Simulation summary

Calculations on N diffusion along the [1-210] symmetric tilt boundary with a (20-21) boundary plane in hcp Ru with DFT-r2SCAN (remark: this method missed its lab check) yield a migration activation energy Em of the N interstitial along [1-210] of 0.95 eV and a migration activation energy Em of the N interstitial along [10-1-4] of 2.21 eV.